DFT results

Compound & Symmetry & System & Theory & Remark & Electron effective mass m* [mₑ] & expt. \\
\hline
CdMg3S4 & P-43m & - & DFT (LDA) & - & 0.22 & - \\
Ba2ZrTiO6 & Fm-3m & - & DFT-PBE & - & 0.64 & - \\
ZnCdS2 & P63mc & (10-10) in-plane biaxial strain of +2% & GLLB-SC & - & 0.18 & - \\
Al3GaN4 & P-43m & [001]–[110] shear strain: +1.8% & DFT-PBEsol & - & 0.44 & - \\
reidite (ZrSiO4) & I41/a & +2% biaxial strain in the (100) plane, other dimensions held & DFT-PBEsol & doubtful & 3.43 & - \\
beta-tridymite SiO2 & - & (11-20) in-plane biaxial strain of -2% & DFT-PBE & - & 0.59 & SiO2 (amorphous): electron mass 0.5 m_e (film, tunnelling effective mass, thermally grown thin oxide, Fowler-Nordheim tunnelling) \\
AlGa2ScO6 & Cm & P = 5 GPa & DFT-PBE & - & 0.35 & - \\
HfSi4C5 & P3m1 & - & optB88-vdW & - & 0.82 & - \\
AlGa2In2P5 & R3m & P = 0.5 GPa & SCAN & - & 0.12 & - \\
La2YAlO6 & P3m1 & - & DFT-PBE & - & 0.60 & - \\
CdZn2SeTe2 & Cm & -1.2% biaxial strain in the (010) plane & DFT-PBEsol & - & 0.08 & - \\
Ga2In2SSe3 & - & free-standing 2D crystal, -0.75% in-plane biaxial strain & DFT-PBE & - & 0.22 & - \\